Calculated properties

compound & system & functional & remark & smallest bond length d(Zr–N) [angstrom] & maximum Zr–N bond length [angstrom] & distance from adsorbate Zr to the bonded surface Ni atom [angstrom] & distance from adsorbate Zr to the bonded surface Si atom [angstrom] & vertical position with respect to the top non-H surface atom prior to adsorption [angstrom] \\
\hline
bare (010) surface of NiSi (space group Pnma, b < a and b < c) & Zr atom (bonded to 4 N, and to Ni and Si of the surface) of intact adsorbed Zr(NMe2)4, coverage = 0.44/nm2 & r2SCAN+rVV10 & the thin slab distorts; the surface is metastable, as it has a lower form; partly dissociated, with a bond stretched by over 18% & 2.06 & 2.44 & 2.98 & 3.01 & 2.2 \\